Relaxed structures from a DFT study of the Ga vacancy at the Ga core of the Lomer edge dislocation in GaAs (F-43m)

They can include metastable forms and reference structures, such as a clean host or a free molecule. Learned potentials proposed many of the starting structures, and made any amorphous part.

The defect in the dipole's cell (As280Ga279, charge -1), relaxed in r2SCAN:
559
Lattice="19.9079 -20.1493 -2.0116 19.9108 20.1493 1.9971 0 0 16.0337" pbc="T T T"
Ga 12.497 -1.559 -0.066
Ga 19.955 -17.996 -0.009
As 22.053 -16.558 -0.011
As 18.093 -16.489 -0.006
Ga 24.439 -12.277 -0.011
Ga 20.455 -12.235 -0.009
Ga 16.554 -12.146 -0.007
Ga 12.637 -11.989 -0.005
As 26.509 -10.88 -0.011
As 18.536 -10.75 -0.011
As 22.464 -10.801 -0.009
As 10.618 -10.684 -0.006
As 14.643 -10.685 -0.006
Ga 8.63 -6.701 -0.013
Ga 12.635 -6.711 0.003
Ga 16.504 -6.558 -0.013
Ga 20.376 -6.471 -0.01
Ga 24.389 -6.457 -0.011
Ga 28.484 -6.386 -0.011
Ga 32.561 -6.389 -0.012
As 10.634 -5.409 -0.016
As 6.722 -5.248 0.007
As 14.5 -5.215 -0.021
As 18.36 -5.034 -0.014
As 22.321 -5.02 -0.012
As 26.367 -4.973 -0.009
As 34.68 -4.976 -0.015
As 30.523 -4.871 -0.012
Ga 8.776 -1.443 0.013
Ga 5.478 -0.835 0.001
Ga 15.749 -0.847 -0.024
Ga 1.524 -0.741 0
Ga 19.703 -0.742 -0.012
Ga 23.734 -0.696 -0.008
Ga 37.314 -0.696 -0.017
Ga 27.794 -0.625 -0.012
Ga 33.257 -0.627 -0.012
As 19.556 -19.396 1.994
Ga 18.313 -15.081 1.998
Ga 22.265 -15.133 1.994
As 20.344 -13.655 1.996
As 24.35 -13.732 1.993
As 16.482 -13.521 1.997
Ga 18.539 -9.358 1.993
Ga 22.469 -9.355 1.995
Ga 26.504 -9.391 1.992
Ga 30.524 -9.396 1.994
Ga 10.62 -9.348 1.999
Ga 14.642 -9.346 2.002
As 8.611 -8.025 2.001
As 12.631 -8.037 2.009
As 16.582 -7.932 1.992
As 20.477 -7.897 1.994
As 24.472 -7.918 1.994
As 28.507 -7.883 1.993
Ga 10.646 -4.103 1.977
Ga 6.806 -3.891 2.014
Ga 14.436 -3.9 2.012
Ga 18.18 -3.636 1.999
Ga 22.139 -3.592 1.995
Ga 26.233 -3.514 1.996
Ga 34.813 -3.517 1.989
Ga 30.524 -3.369 1.993
As 5.114 -2.215 2.015
As 16.128 -2.221 2.003
As 20.054 -2.143 1.996
As 24.063 -2.115 1.997
As 36.987 -2.116 1.988
As 28.22 -2.011 1.993
As 32.828 -2.011 1.993
Ga 13.06 1.906 2.025
Ga 4.071 2.118 2.014
Ga 17.177 2.098 2
Ga 21.192 2.147 1.998
Ga 25.108 2.213 1.994
Ga 35.952 2.215 1.992
Ga 28.792 2.67 1.996
Ga 32.264 2.668 1.989
As 10.629 3.132 2.006
As 6.261 3.483 2.003
As 14.988 3.472 1.999
As 19.095 3.584 1.999
As 23.055 3.656 1.995
As 26.768 3.927 1.994
As 34.288 3.926 1.99
As 30.529 4.268 1.992
Ga 8.601 7.736 2.004
Ga 12.629 7.72 2
Ga 16.703 7.859 1.998
Ga 20.686 7.903 1.995
Ga 24.591 8 1.996
Ga 28.512 8.159 1.992
As 10.618 9.246 2.001
As 14.629 9.256 2.001
As 18.677 9.341 1.996
As 22.605 9.392 1.996
As 26.503 9.462 1.995
Ga 24.621 13.567 1.997
Ga 16.743 13.681 1.998
Ga 20.754 13.668 1.996
As 18.813 15.122 1.998
As 22.778 15.106 1.997
As 8.821 -2.572 2.091
As 12.44 -2.559 2.093
Ga 8.234 1.964 2.06
Ga 19.954 -17.996 3.999
As 22.05 -16.558 3.998
As 18.092 -16.489 4.002
Ga 24.438 -12.277 3.998
Ga 20.455 -12.234 4
Ga 16.555 -12.147 4.002
Ga 12.636 -11.988 4.004
As 26.509 -10.88 3.996
As 22.464 -10.8 4.001
As 10.616 -10.684 4.005
As 14.644 -10.686 4.007
As 18.536 -10.75 4
Ga 8.64 -6.689 4.008
Ga 12.609 -6.69 4.007
Ga 16.52 -6.577 4.004
Ga 20.384 -6.476 4.001
Ga 24.393 -6.458 3.999
Ga 28.485 -6.386 3.998
Ga 32.563 -6.388 3.997
As 10.621 -5.372 4.017
As 6.73 -5.238 4.02
As 14.518 -5.245 4.016
As 18.367 -5.042 4.005
As 22.327 -5.022 4
As 26.37 -4.973 4.001
As 34.681 -4.976 3.993
As 30.524 -4.871 3.997
Ga 5.547 -0.806 4.018
Ga 15.709 -0.835 4.014
Ga 1.536 -0.734 4.01
Ga 19.701 -0.741 4.002
Ga 23.736 -0.696 4.002
Ga 37.317 -0.695 3.992
Ga 27.795 -0.626 3.997
Ga 33.258 -0.627 3.997
As 7.746 0.547 4.018
As 13.514 0.538 4.022
As 3.68 0.709 4.01
As 17.562 0.7 4.003
As 21.59 0.749 4.003
As 25.612 0.838 3.998
As 35.446 0.841 3.996
As 29.282 1.334 4
As 31.772 1.332 3.994
Ga 10.619 4.653 4.021
Ga 6.414 4.931 4.011
Ga 14.827 4.912 4.009
Ga 18.88 5.006 4.004
Ga 22.835 5.063 4
Ga 26.677 5.296 3.999
Ga 34.379 5.297 3.995
Ga 30.529 5.565 3.997
As 8.587 6.228 4.008
As 12.652 6.218 4.007
As 16.793 6.409 4.004
As 20.801 6.487 4
As 24.663 6.629 4.001
As 28.517 6.828 3.997
As 32.539 6.829 3.997
Ga 14.632 10.746 4.006
Ga 18.67 10.784 4.001
Ga 22.6 10.782 4.001
Ga 26.515 10.806 3.998
As 16.666 12.221 4.003
As 20.663 12.247 4.002
As 24.561 12.207 4.003
As 12.635 12.264 4.004
Ga 22.962 16.516 4.003
Ga 18.999 16.553 4.003
As 21.09 18.007 4.003
Ga 9.421 -1.179 4.061
Ga 11.853 -1.193 4.07
As 19.558 -19.397 6.002
Ga 18.312 -15.081 6.007
Ga 22.263 -15.131 6.002
As 20.342 -13.654 6.006
As 24.348 -13.731 6.002
As 16.482 -13.521 6.007
Ga 18.539 -9.359 6.007
Ga 22.468 -9.355 6.005
Ga 26.503 -9.39 6
Ga 30.524 -9.396 6.002
Ga 10.62 -9.343 6.009
Ga 14.636 -9.338 6.008
As 8.614 -8.017 6.018
As 12.626 -8.027 6.01
As 16.583 -7.934 6.015
As 20.477 -7.897 6.007
As 24.472 -7.918 6.004
As 28.507 -7.882 6.001
Ga 10.633 -4.028 6.022
Ga 14.406 -3.871 6.011
Ga 6.848 -3.847 6.008
Ga 18.173 -3.627 6.009
Ga 22.137 -3.589 6.005
Ga 26.233 -3.514 6.005
Ga 34.814 -3.516 5.998
Ga 30.525 -3.368 6.001
As 8.807 -2.509 6.02
As 12.457 -2.52 6.028
As 5.12 -2.208 6.012
As 16.123 -2.218 6.018
As 20.053 -2.142 6.007
As 24.064 -2.115 6.007
As 36.987 -2.115 5.996
As 28.221 -2.011 6.002
As 32.828 -2.011 6.001
Ga 8.209 1.945 6.02
Ga 13.067 1.905 6.041
Ga 4.066 2.116 6.014
Ga 17.181 2.098 6.013
Ga 21.192 2.147 6.008
Ga 25.109 2.213 6.003
Ga 35.951 2.215 6
Ga 28.792 2.669 6.004
Ga 32.264 2.668 5.998
As 10.622 3.116 6.016
As 6.252 3.481 6.012
As 14.995 3.471 6.012
As 19.097 3.585 6.008
As 23.056 3.655 6.004
As 26.768 3.927 6.003
As 34.288 3.926 5.999
As 30.528 4.267 6.001
Ga 8.601 7.736 6.011
Ga 12.631 7.721 6.015
Ga 16.703 7.858 6.011
Ga 20.687 7.904 6.006
Ga 24.594 8.004 6.005
Ga 28.511 8.158 6.002
As 10.618 9.246 6.01
As 14.63 9.257 6.011
As 18.678 9.341 6.006
As 22.606 9.392 6.005
As 26.507 9.467 6.005
Ga 24.632 13.579 6.004
Ga 16.745 13.683 6.007
Ga 20.758 13.671 6.006
As 18.815 15.123 6.007
As 22.781 15.109 6.007
Ga 19.955 -17.996 8.005
As 22.052 -16.558 8.005
As 18.093 -16.49 8.011
Ga 24.437 -12.276 8.005
Ga 20.454 -12.234 8.011
Ga 16.552 -12.144 8.01
Ga 12.636 -11.987 8.012
As 26.507 -10.879 8.004
As 22.463 -10.8 8.01
As 10.617 -10.682 8.013
As 14.642 -10.683 8.012
As 18.535 -10.749 8.013
Ga 8.655 -6.668 8.021
Ga 12.61 -6.675 8.006
Ga 16.5 -6.554 8.016
Ga 20.374 -6.468 8.011
Ga 24.389 -6.456 8.008
Ga 28.483 -6.386 8.006
Ga 32.562 -6.388 8.005
As 10.633 -5.348 8.034
As 6.73 -5.237 7.997
As 14.503 -5.218 8.018
As 18.358 -5.033 8.016
As 22.321 -5.019 8.01
As 26.367 -4.972 8.01
As 34.681 -4.976 8.002
As 30.523 -4.871 8.006
Ga 9.488 -1.161 7.971
Ga 5.565 -0.802 8.006
Ga 15.683 -0.824 8.029
Ga 1.541 -0.733 8.015
Ga 19.69 -0.735 8.013
Ga 23.732 -0.694 8.011
Ga 37.318 -0.694 8
Ga 27.794 -0.626 8.006
Ga 33.258 -0.626 8.005
As 7.769 0.539 8.01
As 13.493 0.524 8.033
As 3.687 0.706 8.015
As 17.554 0.698 8.013
As 21.586 0.748 8.012
As 25.61 0.837 8.007
As 35.447 0.841 8.004
As 29.281 1.333 8.008
As 31.772 1.332 8.002
Ga 10.608 4.649 8.021
Ga 6.412 4.932 8.014
Ga 14.825 4.903 8.024
Ga 18.877 5.003 8.016
Ga 22.834 5.062 8.009
Ga 26.677 5.296 8.008
Ga 34.378 5.297 8.003
Ga 30.529 5.565 8.005
As 8.583 6.231 8.011
As 12.648 6.212 8.015
As 16.79 6.405 8.015
As 20.799 6.484 8.009
As 24.663 6.629 8.008
As 28.517 6.828 8.006
As 32.538 6.83 8.005
Ga 14.633 10.746 8.015
Ga 18.672 10.785 8.01
Ga 22.603 10.786 8.008
Ga 26.52 10.813 8.009
As 16.667 12.222 8.011
As 20.665 12.248 8.009
As 24.563 12.21 8.006
As 12.635 12.264 8.013
Ga 22.973 16.529 8.008
Ga 19.002 16.557 8.011
As 21.092 18.009 8.01
Ga 11.923 -1.314 8.103
As 8.827 -2.589 9.903
As 19.555 -19.396 10.01
Ga 18.312 -15.081 10.014
Ga 22.264 -15.132 10.009
As 20.343 -13.656 10.015
As 24.348 -13.732 10.009
As 16.481 -13.52 10.014
Ga 18.532 -9.35 10.016
Ga 22.465 -9.353 10.014
Ga 26.503 -9.39 10.009
Ga 30.523 -9.397 10.009
Ga 10.625 -9.339 10.016
Ga 14.635 -9.335 10.014
As 8.612 -8.023 10.015
As 12.63 -8.021 10.011
As 16.576 -7.923 10.021
As 20.474 -7.894 10.014
As 24.47 -7.918 10.012
As 28.505 -7.883 10.01
Ga 10.758 -4.002 10.049
Ga 6.818 -3.888 10.002
Ga 14.286 -3.795 9.981
Ga 18.135 -3.609 10.015
Ga 22.123 -3.584 10.013
Ga 26.227 -3.512 10.013
Ga 34.813 -3.516 10.006
Ga 30.522 -3.368 10.01
As 5.122 -2.214 10.004
As 16.083 -2.214 10.03
As 20.032 -2.141 10.016
As 24.054 -2.115 10.015
As 36.987 -2.115 10.004
As 28.216 -2.011 10.01
As 32.828 -2.011 10.009
Ga 8.25 1.981 9.96
Ga 4.072 2.12 10.008
Ga 17.171 2.096 10.024
Ga 21.187 2.148 10.016
Ga 25.106 2.213 10.011
Ga 35.951 2.215 10.008
Ga 28.791 2.669 10.013
Ga 32.263 2.668 10.007
As 10.625 3.121 10.013
As 6.259 3.479 10.017
As 14.988 3.456 10.022
As 19.092 3.578 10.019
As 23.053 3.653 10.012
As 26.767 3.926 10.012
As 34.287 3.926 10.008
As 30.527 4.267 10.01
Ga 8.598 7.738 10.013
Ga 12.629 7.717 10.019
Ga 16.703 7.859 10.017
Ga 20.687 7.905 10.012
Ga 24.594 8.004 10.012
Ga 28.513 8.16 10.01
As 10.618 9.246 10.017
As 14.629 9.256 10.018
As 18.678 9.341 10.013
As 22.606 9.393 10.011
As 26.506 9.466 10.01
Ga 24.635 13.58 10.007
Ga 16.746 13.683 10.015
Ga 20.76 13.673 10.012
As 18.815 15.124 10.014
As 22.782 15.11 10.009
Ga 13.112 1.822 10.12
As 12.424 -2.355 10.24
Ga 19.956 -17.996 12.015
As 22.055 -16.559 12.014
As 18.093 -16.489 12.019
Ga 24.438 -12.277 12.014
Ga 20.454 -12.234 12.018
Ga 16.552 -12.144 12.017
Ga 12.637 -11.987 12.02
As 26.507 -10.88 12.014
As 22.463 -10.8 12.017
As 10.618 -10.681 12.019
As 14.642 -10.683 12.017
As 18.535 -10.749 12.018
Ga 8.644 -6.693 12.023
Ga 12.631 -6.679 12.014
Ga 16.481 -6.538 12.02
Ga 20.368 -6.466 12.016
Ga 24.386 -6.456 12.015
Ga 28.482 -6.386 12.014
Ga 32.561 -6.389 12.013
As 10.627 -5.383 12.017
As 6.722 -5.254 12.003
As 14.492 -5.183 11.999
As 18.352 -5.032 12.014
As 22.318 -5.019 12.015
As 26.365 -4.973 12.017
As 34.679 -4.977 12.01
As 30.522 -4.871 12.013
Ga 8.847 -1.444 11.964
Ga 5.501 -0.823 12.009
Ga 15.508 -0.78 12.002
Ga 1.529 -0.74 12.023
Ga 19.647 -0.731 12.015
Ga 23.717 -0.694 12.018
Ga 37.316 -0.696 12.008
Ga 27.788 -0.625 12.014
Ga 33.257 -0.626 12.014
As 13.145 0.257 12.005
As 7.737 0.629 12.011
As 3.669 0.721 12.021
As 17.474 0.666 12.015
As 21.56 0.742 12.018
As 25.6 0.835 12.015
As 35.446 0.841 12.013
As 29.279 1.332 12.017
As 31.77 1.332 12.011
Ga 10.593 4.654 12.008
Ga 6.414 4.936 12.015
Ga 14.831 4.902 12.018
Ga 18.879 5.005 12.019
Ga 22.834 5.063 12.015
Ga 26.677 5.297 12.016
Ga 34.378 5.297 12.011
Ga 30.529 5.565 12.014
As 8.579 6.239 12.019
As 12.647 6.207 12.019
As 16.792 6.408 12.021
As 20.801 6.487 12.016
As 24.663 6.628 12.015
As 28.517 6.828 12.014
As 32.538 6.829 12.013
Ga 14.632 10.745 12.021
Ga 18.67 10.785 12.017
Ga 22.601 10.784 12.015
Ga 26.517 10.81 12.013
As 16.666 12.221 12.019
As 20.663 12.247 12.015
As 24.562 12.208 12.008
As 12.634 12.264 12.021
Ga 22.968 16.522 12.012
Ga 19 16.555 12.018
As 21.092 18.008 12.015
As 12.407 -2.361 13.752
Ga 13.107 1.831 13.87
As 19.552 -19.395 14.019
Ga 18.312 -15.081 14.023
Ga 22.266 -15.133 14.019
As 20.344 -13.656 14.021
As 24.351 -13.733 14.018
As 16.481 -13.52 14.021
Ga 18.534 -9.352 14.02
Ga 22.466 -9.354 14.021
Ga 26.503 -9.391 14.018
Ga 30.523 -9.397 14.018
Ga 10.627 -9.344 14.024
Ga 14.639 -9.342 14.023
As 8.607 -8.036 14.021
As 12.634 -8.027 14.018
As 16.576 -7.925 14.017
As 20.474 -7.894 14.019
As 24.47 -7.918 14.02
As 28.506 -7.883 14.018
Ga 10.807 -4.084 14.029
Ga 6.778 -3.928 14.017
Ga 14.321 -3.823 14.02
Ga 18.143 -3.618 14.014
Ga 22.124 -3.586 14.018
Ga 26.227 -3.513 14.021
Ga 34.812 -3.517 14.014
Ga 30.522 -3.368 14.017
As 8.852 -2.676 14.013
As 5.116 -2.221 14.019
As 16.09 -2.214 13.988
As 20.033 -2.142 14.015
As 24.054 -2.115 14.021
As 36.987 -2.116 14.012
As 28.216 -2.011 14.018
As 32.828 -2.011 14.018
Ga 8.27 2.007 14.014
Ga 4.076 2.121 14.025
Ga 17.168 2.098 14.001
Ga 21.187 2.147 14.019
Ga 25.106 2.213 14.019
Ga 35.952 2.215 14.017
Ga 28.791 2.669 14.021
Ga 32.263 2.668 14.014
As 10.63 3.138 14.02
As 6.264 3.486 14.023
As 14.986 3.46 14.022
As 19.091 3.578 14.02
As 23.052 3.654 14.019
As 26.767 3.926 14.02
As 34.287 3.926 14.015
As 30.528 4.267 14.018
Ga 8.599 7.738 14.025
Ga 12.628 7.717 14.02
Ga 16.702 7.858 14.024
Ga 20.687 7.905 14.02
Ga 24.592 8.002 14.019
Ga 28.513 8.16 14.018
As 10.618 9.246 14.025
As 14.628 9.255 14.025
As 18.677 9.341 14.022
As 22.605 9.393 14.02
As 26.504 9.463 14.016
Ga 24.621 13.567 14.015
Ga 16.743 13.682 14.023
Ga 20.754 13.668 14.02
As 18.813 15.122 14.022
As 22.777 15.106 14.014
As 7.711 0.643 16.03
As 13.526 0.58 16.015
As 3.662 0.724 16.033
As 17.574 0.71 16.021
As 21.591 0.75 16.026
As 25.61 0.838 16.023
As 35.446 0.841 16.021
As 29.281 1.333 16.025
As 31.771 1.332 16.019
Ga 10.607 4.658 16.022
Ga 6.418 4.934 16.032
Ga 14.822 4.905 16.02
Ga 18.876 5.002 16.024
Ga 22.833 5.062 16.023
Ga 26.677 5.297 16.023
Ga 34.378 5.297 16.02
Ga 30.529 5.565 16.022
As 8.584 6.235 16.033
As 12.648 6.215 16.028
As 16.789 6.405 16.029
As 20.798 6.484 16.024
As 24.662 6.628 16.024
As 28.517 6.828 16.021
As 32.539 6.829 16.021
Ga 14.631 10.745 16.029
Ga 18.669 10.784 16.026
Ga 22.599 10.782 16.025
Ga 26.51 10.801 16.022
As 16.665 12.221 16.027
As 20.662 12.247 16.025
As 24.56 12.207 16.023
As 12.634 12.264 16.029
Ga 22.958 16.508 16.021
Ga 18.998 16.552 16.027
As 21.091 18.005 16.025
